Crystal	Case	Theory	Remark	ΔE_B(Ga 2p) with respect to the pristine-film Ga average [eV]
amorphous InGaZnO4 of low density (5.24 g/cm³)	Ga atom (neighbours O at 1.84, 1.85, 1.86 and 1.86 Å; nearest metal In at 3.04 Å; 1.95 Å from the defect) at an O vacancy (charge +2; the missing O was bonded to 2 In, 1 Ga and 1 Zn; nearest metals Zn at 1.9 Å, Ga at 2.0 Å, In at 2.3 Å, In at 3.1 Å and In at 3.6 Å)	r2SCAN ΔSCF	not checked against measurements; a learned potential made the glass; includes a lasting rearrangement of the glass; without the cell's charged background, about 0.2 eV higher per unit of positive charge	-0.56
amorphous Ga2O3	Ga atom (neighbours O at 1.80, 1.87, 1.89 and 1.90 Å; nearest metal Ga at 2.94 Å; 2.37 Å from the defect) at interstitial H (charge +1; as a hydroxyl; nearest metals Ga at 2.4 Å, Ga at 2.6 Å, Ga at 2.6 Å, Ga at 3.1 Å and Ga at 3.4 Å)	r2SCAN ΔSCF	not checked against measurements; a learned potential made the glass; includes a lasting rearrangement of the glass; without the cell's charged background, about 0.2 eV higher per unit of positive charge	0.42